DFT results

Mo2Cr3C2 [C2/m]; HSE06; volume 10.2 Å³/atom